Computed values

α-HgI2 by r2SCAN+rVV10 → electron DOS effective mass 0.21 m₀, effective density of states for electrons at T = 300 K 2.5e+18 cm⁻³, energy of the next conduction band above the lowest one 1.09 eV, effective mass of holes 0.94 m₀, mh* (DOS) 1.8 m₀, effective density of states in the valence band at 300 K 6e+19 cm⁻³ [experiment: HgI2 (phase not stated): hole mass = 1.025 m_e (in the basal plane, polaron mass, at 5 K or lower, cyclotron resonance)]